Computed values

We ran HSE06 on beryllium diffusing interstitially in alpha-quartz germanium(IV) oxide (path: the lowest for long-range travel along one line, charge +2) (remark: not checked against measurements) and found that its lowest principal value of the elastic dipole difference, saddle point minus orientation-averaged ground state (positive = expansive) is -1.1 eV, its ΔP2 (ΔP1 ≤ ΔP2 ≤ ΔP3), principal values of the saddle-point elastic dipole minus the orientation-averaged ground-state dipole, positive = expansive is 0.3 eV and its largest principal value of the saddle-point elastic dipole tensor relative to the orientationally averaged ground-state dipole tensor (positive for lattice expansion) is 1.8 eV.
We ran PBEsol on palladium diffusing interstitially in disilicon dinitride oxide (Si2N2O) (space group Cmc21) (path: the lowest for long-range travel along one line, charge +1) (remark: a rival form or path lies close; the supercell may bias an open shell's anisotropy; not checked against measurements) and found that its lowest principal value of the elastic dipole difference, saddle point minus orientation-averaged ground state (positive = expansive) is 2.3 eV, its ΔP2 (ΔP1 ≤ ΔP2 ≤ ΔP3), principal values of the saddle-point elastic dipole minus the orientation-averaged ground-state dipole, positive = expansive is 3.3 eV and its largest principal value of the saddle-point elastic dipole tensor relative to the orientationally averaged ground-state dipole tensor (positive for lattice expansion) is 7.8 eV.